A15 Cr3Ru (space group Pm-3n) by HSEsol → V/N 11.6 Å³ per atom
tetragonal K2CdTiO4 (space group I-4), strained +3.38% in shear between [001] and [110] by DFT (r2SCAN) (remark: doubtful) → hole effective mass (harmonic mean over directions) 5.134 m₀
trigonal NaCaLaBr6 (space group P3) by DFT-PBEsol → formation energy per atom -2.08 eV/atom
orthorhombic C5H5BrClN (space group Pca21), under an applied pressure of 0.5 GPa by HSE06+D3(BJ) → calculated direct band gap 4.052 eV